{"formula": "NiPt", "sg": "I41/amd", "case": "(001) surface, 5.7 Å film", "xc": "r2SCAN", "remark": "doubtful", "γ_surf [J m-2]": 2.23}
{"formula": "Zr2TiAl(110) slab", "sg": "Fm-3m, No. 225", "case": "t_film = 7.2 Å", "xc": "EAM (force field)", "γ_surf [J m-2]": 1.28}
{"formula": "ScHfNi(001) slab", "sg": "Pnma, No. 62", "case": "t_film = 3.8 Å", "xc": "HSE06", "remark": "doubtful: it includes the strain energy of another functional's geometry", "γ_surf [J m-2]": 1.69}
{"formula": "SnSi3C(010) slab", "sg": "Imm2, No. 44", "case": "t_film = 3.8 Å", "xc": "HSE06", "remark": "doubtful: it includes the strain energy of another functional's geometry", "γ_surf [J m-2]": 1.11}
{"formula": "Ba3Sr(11-20) slab", "sg": "P-6m2, No. 187", "case": "t_film = 6.4 Å", "xc": "rev-vdW-DF2", "remark": "doubtful: it includes the strain energy of another functional's geometry", "γ_surf [J m-2]": 0.41}
{"formula": "Ru2ZnAl3(101) slab", "sg": "P4/mmm, No. 123", "case": "t_film = 11.7 Å", "xc": "PET-MAD-S 1.6 (machine-learned potential)", "γ_surf [J m-2]": 2.47}
{"formula": "Ti2Pt3Zn2(0001) slab", "sg": "R-3m, No. 166", "case": "t_film = 19.9 Å", "xc": "PBEsol", "γ_surf [J m-2]": 0.98}
{"formula": "Ca2Pd6Sb(110) slab", "sg": "C2/m, No. 12", "case": "t_film = 9.7 Å", "xc": "PBEsol", "γ_surf [J m-2]": 1.30}
{"formula": "CoNiCu2(11-20) slab", "sg": "P3m1, No. 156", "case": "t_film = 3.7 Å", "xc": "r2SCAN", "γ_surf [J m-2]": 2.14}
{"formula": "ZrAgAl", "sg": "P-6m2", "case": "(11-20) surface, 11.2 Å film", "xc": "r²SCAN+rVV10+SOC", "remark": "doubtful: it includes the strain energy of another functional's geometry", "γ_surf [J m-2]": 1.92}
{"formula": "TaMo10(110) slab", "sg": "C2/m, No. 12", "case": "t_film = 4.1 Å", "xc": "PET-MAD-S 1.6 (machine-learned potential)", "γ_surf [J m-2]": 3.11}
{"formula": "CaMgY2(110) slab", "sg": "P4/mmm, No. 123", "case": "t_film = 10.6 Å", "xc": "WC", "remark": "doubtful: it includes the strain energy of another functional's geometry", "γ_surf [J m-2]": 0.97}
{"formula": "Rh2NiAl4(10-11) slab", "sg": "R-3m, No. 166", "case": "t_film = 14.1 Å", "xc": "HSE06", "remark": "doubtful: it includes the strain energy of another functional's geometry", "γ_surf [J m-2]": 2.05}
{"formula": "La2Pd2SiAs(11-20) slab", "sg": "P-6m2, No. 187", "case": "t_film = 8.6 Å", "xc": "r2SCAN", "γ_surf [J m-2]": 1.30}
{"formula": "Au3Sn2Bi(010) slab", "sg": "P21/m, No. 11", "case": "t_film = 4.2 Å", "xc": "HSE06", "remark": "doubtful: it includes the strain energy of another functional's geometry", "γ_surf [J m-2]": 0.38}
{"formula": "Sc5Al3(100) slab", "sg": "I4/mmm, No. 139", "case": "t_film = 10.9 Å", "xc": "PET-OMat-S (machine-learned potential)", "γ_surf [J m-2]": 1.12}